Crystal, Space group, System, Functional, Result
tetragonal Li2Se4SnZn, "I-4, no. 82", temperature: 300, Boltzmann equation in r²SCAN+rVV10, "κl,avg (300 K, phonon BTE, r2SCAN) 6.80 W/m·K; smallest eigenvalue of the κL tensor at 300 K (r2SCAN-BTE) 6.17 W/m·K; lattice thermal conductivity anisotropy ratio κ_max/κ_min at 300 K (BTE, r2SCAN) 1.31; mean relative phonon linewidth at 300 K (dispersion-corrected r2SCAN) 1.5 %; relative coherence contribution to the lattice thermal conductivity at 300 K (BTE, r2SCAN) 0.99 %"
triclinic Fe14O15, "P-1, no. 2", -, r²SCAN+U, theoretical density 5.65 g/cc; decomposition energy (negative if stable) 29 meV atom⁻¹